DFT results

Crystal & Space group & Method & Magnetic moment at the Br site [μB] \\
\hline
Cu3GeBr2F6 & C2/m, monoclinic & DFT-r2SCAN & 0.05 \\